First-principles data

According to r²SCAN, Heusler Ru2HfAl has an absorption of a small sphere in water (400 to 700 nm) of 12 μm²/μm³ and an absorption of a small sphere in water (700 to 1350 nm) of 9.1 μm²/μm³.
According to r2SCAN+rVV10, KMo3Te3 (space group P63/m) has an absorption of a small sphere in water (400 to 700 nm) of 6.7 μm²/μm³ and an absorption of a small sphere in water (700 to 1350 nm) of 1.6 μm²/μm³.
According to r²SCAN, Ir3Te4Se2 (space group C2/m, No. 12) has an absorption of a small sphere in water (400 to 700 nm) of 8.4 μm²/μm³ and an absorption of a small sphere in water (700 to 1350 nm) of 3.0 μm²/μm³.
According to r²SCAN, SrNiPdGa2 (space group I-4m2, No. 119) has an absorption of a small sphere in water (400 to 700 nm) of 28 μm²/μm³ and an absorption of a small sphere in water (700 to 1350 nm) of 6.4 μm²/μm³.
According to r²SCAN, Sr3LaRh8 (space group R3m, No. 160) has an absorption of a small sphere in water (400 to 700 nm) of 19 μm²/μm³ and an absorption of a small sphere in water (700 to 1350 nm) of 3.3 μm²/μm³.
At the r2SCAN+rVV10 level, Nb2Se (space group P4/nmm, No. 129) shows an absorption of a small sphere in water (400 to 700 nm) of 14 μm²/μm³ and an absorption of a small sphere in water (700 to 1350 nm) of 4.3 μm²/μm³.
According to r²SCAN, ZrAu3Al2 (space group P63/mmc, No. 194) has an absorption of a small sphere in water (400 to 700 nm) of 16 μm²/μm³ and an absorption of a small sphere in water (700 to 1350 nm) of 5.3 μm²/μm³.
At the r2SCAN+rVV10 level, rock-salt HoPo shows an absorption of a small sphere in water (400 to 700 nm) of 24 μm²/μm³ and an absorption of a small sphere in water (700 to 1350 nm) of 15 μm²/μm³.